First-principles data

crystal & space group & system & method & remark & result \\
\hline
Ta₂Nb₅ (101̄1) surface & R3̄m, #166 & 7.9 Å thick & r2SCAN+SOC & - & density of states N(E) averaged over approximately E_F ± 0.2 eV 1.206 states/eV per atom \\
ZrTiAs2 & R3m & - & HSE06 & - & density of states N(E) averaged over approximately E_F ± 0.2 eV 0.174 states/eV per atom; mean carrier speed at the Fermi energy 2.939 10⁵ m/s \\
Rb₃O₄F & I4/mmm, #139 & - & PBEsol & - & density of states N(E) averaged over approximately E_F ± 0.2 eV 1.362 states/eV per atom \\
Y₃PtPd₂In₃ (101̄0) surface & P6̄2m, #189 & 6.6 Å thick & r2SCAN+SOC & doubtful & density of states N(E) averaged over approximately E_F ± 0.2 eV 0.757 states/eV per atom \\
SrRhCoSi₂ (100) surface & I4̄m2, #119 & 4.0 Å thick & LDA & - & density of states N(E) averaged over approximately E_F ± 0.2 eV 0.777 states/eV per atom \\
Mg₃Pd (112̄0) surface & P6₃/mmc, #194 & 6.9 Å thick & SCAN+rVV10 & - & density of states N(E) averaged over approximately E_F ± 0.2 eV 0.435 states/eV per atom \\
Pt3In8Ga & Pm-3m & (111) surface, 11.1 Å film & PBEsol & doubtful & density of states N(E) averaged over approximately E_F ± 0.2 eV 0.422 states/eV per atom \\
V₂WMo₂ (0001) surface & R3̄m, #166 & 13.3 Å thick & HSE06 & - & density of states N(E) averaged over approximately E_F ± 0.2 eV 0.529 states/eV per atom \\